{"formula": "triclinic C₄H₅N₃O₅", "sg": "P1̄", "xc": "r2SCAN0", "theoretical band gap [eV]": 4.52}
{"formula": "Au2CuZrTe4", "sg": "I-42m", "xc": "r²SCAN", "theoretical band gap [eV]": 0.00}
{"formula": "Ag2Zn3Ga3", "sg": "R32", "xc": "GGA-PBEsol", "theoretical band gap [eV]": 0.00}
{"formula": "C40 tantalum disilicide", "xc": "GGA-PBEsol", "theoretical band gap [eV]": 0.00, "experimental value": "band gap = 0 eV (a metal, no gap)"}
{"formula": "rhombohedral RaSrSTe", "sg": "R3m", "xc": "DD-PBE0", "theoretical band gap [eV]": 2.76}
{"formula": "orthorhombic Sc₂MnCuSi₄", "sg": "Amm2", "case": "+2.4% (001) biaxial strain", "xc": "BEEF-vdW", "theoretical band gap [eV]": 0.00}
{"formula": "monoclinic V₂MoTe₆", "sg": "C2/m", "case": "under uniaxial strain of -0.75% in the [100] direction", "xc": "r2SCAN+D3(BJ)", "theoretical band gap [eV]": 0.00}
{"formula": "monoclinic strontium orthovanadate", "sg": "C2/m", "xc": "HSE", "theoretical band gap [eV]": 5.37, "experimental value": "Sr3V2O8 (rhombohedral, R-3m): optical gap = 3.85 eV (fundamental absorption boundary, optical absorption)"}